Task: estimate the HSE result for the (010) surface of RbAgHgSe2 (C2/m) (8.8 Å film).
Answer: electron affinity 2.7 eV

Task: estimate the HSE03 result for a neutral V_Pd center (next to 12 Pd) in Pd7Rh (Fm-3m) (32-atom cell).
Answer: density of states within about 0.4 eV of the Fermi level 1.262 states/eV per atom

Q: What does r2SCAN+SOC give for a Lu_Nb center (12-fold site) in Nb5Se4 (I4/m) (1 in 15) (remark: doubtful: it includes the strain energy of another functional's geometry)?
A: The substitution energy is 0.2 eV.

Task: estimate the HSEsol result for BiAu(10-10) surface (P63/mmc) (7.9 Å film).
Answer: work function 3.9 eV

Q: What does HSE give for Sn2PbK2Se4(010) surface (C2/m) (8.3 Å film)?
A: The ionization potential is 4.3 eV.

Q: What does HSE give for a Co_Fe center in AlFeBi2O6 (R-3) (1 in 4) (remark: not the ground state)?
A: The calculated widest gap near the Fermi level is 2.159 eV, the calculated gap between filled and empty levels is 2.159 eV, the net spin moment of the cell is 19 μB and the largest spin moment on one atom is 4.186 μB.

Task: estimate the AK13 result for PdSr2TeO6 (C2/m).
Answer: mean electronic relative permittivity 4.244 and long-wavelength refractive index (mean over directions) 2.060

Task: estimate the BEEF-vdW result for a neutral V_Lu center (site 2 of 2) in Lu2CaPo4 (P2/m) (28-atom cell, from the pure elements) (remark: doubtful: it includes the strain energy of another functional's geometry).
Answer: formation energy 3.7 eV

Task: estimate the MACE-MPA-0 (machine-learned potential) result for Al8P5BiAs2 (Pm).
Answer: shear modulus (Hill average) 36.12 GPa, Young's modulus (Hill average) 94.84 GPa, highest zone-centre vibration of the computed cell 433.6 cm⁻¹, energy of mixing from Al8P5As3 and Al8P5Bi3 in the Pm structure 11.68 meV/atom, Poisson's ratio (Hill average) 0.313 and longitudinal speed of sound in a polycrystal 6.271 km/s

Task: estimate the r²SCAN result for a neutral As_i center in ordered AlP0.5As0.5 (P3m1) (64-atom cell).
Answer: calculated gap between filled and empty levels 0.000 eV

Task: estimate the r2SCAN+rVV10 result for a neutral H_i center in IrMgRbCl6 (P312) (27-atom cell) (remark: doubtful: the result may have an error that comes from the set-up or the analysis).
Answer: largest spin moment on one atom 0.319 μB

Q: What does r²SCAN give for Mn2PbCl6(11-20) surface (P-31m) (9.7 Å film)?
A: The surface energy is 0.3 J/m².

Q: What does HSE give for AuRb2K3O2Te (P-4m2)?
A: The formation energy is -1.1 eV per atom.

Task: estimate the GGA-PBEsol result for Sr4CdInAg8Ga6 (I-42m).
Answer: density of states within about 0.4 eV of the Fermi level 0.516 states/eV per atom and energy of mixing from Sr2InAg4Ga3 and Sr2CdAg4Ga3 in the P-4m2 structure 1.721 meV/atom

Task: estimate the HSEsol result for AuCoHf2 (P21/m).
Answer: calculated band gap 0.0 eV

Q: What does HSE give for a S_P center (site 2 of 5) in Al5InP5Sb (Cm) (1 in 15)?
A: The calculated widest gap near the Fermi level is 1.334 eV and the calculated gap between filled and empty levels is 0.000 eV.

Task: estimate the r²SCAN result for Cu4Ni4Pt (I4/mmm) (remark: doubtful: a missing or small moment may come from starting with too little spin, or none).
Answer: density of states within about 0.2 eV of the Fermi level 0.933 states/eV per atom

Q: What does r²SCAN give for Ti2As(001) surface (Pnma) (4.1 Å film)?
A: The surface energy is 1.9 J/m².

Task: estimate the r²SCAN result for Pd4ScAs2(001) surface (P42/mnm) (10.0 Å film).
Answer: surface energy 1.2 J/m²

Q: What does PET-OMat-S+D3(BJ) (machine-learned potential) give for Sn3Zr2Se10 (C2/m)?
A: The volume is 25 Å³ per atom.

Task: estimate the SCAN+rVV10 result for a (100) film of ScAlGe (about 8 Å thick (on the ordered crystal's own axes), with Tl for the outermost Al).
Answer: calculated band gap 0.0 eV

Q: What does GGA-PBEsol give for a Zr_Ti center in InTiHfN (P-3m1) (1 in 8)?
A: The density of states within about 0.4 eV of the Fermi level is 0.429 states/eV per atom.

Task: estimate the GAM result for a 2D sheet of SnZrS4.
Answer: electron affinity 6.1 eV

Task: estimate the GGA-PBEsol result for Ir4Ti4Zr5 (I4/m).
Answer: elastic constant C33 212.5 GPa, elastic constant C44 57.38 GPa, Poisson's ratio (Hill average) 0.377, longitudinal speed of sound in a polycrystal 4.667 km/s, transverse speed of sound in a polycrystal 2.071 km/s and elastic Debye temperature 264.1 K